{"compound": "CuFeIO6", "space_group": "Pc", "method": "r²SCAN", "mean Bader charge (Cu) [e]": 1.33, "mean Bader charge (Fe) [e]": 1.92, "mean Bader charge (I) [e]": 3.59, "mean Bader charge (O) [e]": -1.14}
{"compound": "GeS", "space_group": "Pmma", "method": "r2SCAN+rVV10", "reflectance (450 nm) [%]": 21, "reflectance (550 nm) [%]": 20, "reflectance (633 nm) [%]": 23, "reflectance (650 nm) [%]": 24}
{"compound": "Zn3MnF8", "space_group": "Cm", "method": "r2SCAN+U", "log moment slope with log volume": 0.01, "hydrostatic bulk modulus [GPa]": 63.8}
{"compound": "TiFe3Rh4", "space_group": "P4/mmm", "method": "r²SCAN", "resistivity times mean free path along worst axis [×10⁻¹⁶ Ω m²]": 15.1, "spin polarisation of current [%]": -7}